BaMg2PAs (space group P4mm, no. 99) was studied in PBEsol, where its formation energy equals -0.86 eV/atom.

ZrSiC2 (space group P63mc, no. 186) was studied in PET-OMat-S+D3(BJ) (machine-learned potential), where its formation energy equals 0.03 eV/atom.

Within PET-OMAD-S (machine-learned potential), CaInNH2 (space group P-6m2, no. 187) (remark: doubtful: it includes the strain energy of another functional's geometry) is found to have a formation energy of 0.06 eV/atom.

Within PBE, Ag6InSn (space group P4/mmm, no. 123) (remark: doubtful: it includes the strain energy of another functional's geometry) is found to have a formation energy of 0.06 eV/atom.

Hf8C3N3 (space group C2/m, no. 12) (C2/m ordering, 67% unlike pairs) was studied in SevenNet-0 (machine-learned potential), where its formation energy equals -1.22 eV/atom.

PbCaZr2O6 (space group Cmmm) was studied in r2SCAN+rVV10, where its formation energy equals -3.15 eV/atom.

In4GaAl3N8 (space group Cm) was studied in LDA (remark: doubtful: it includes the strain energy of another functional's geometry), where its formation energy equals -0.77 eV/atom.

Ga7P2As5 (space group R3m, no. 160) was studied in PBE, where its formation energy equals -0.36 eV/atom.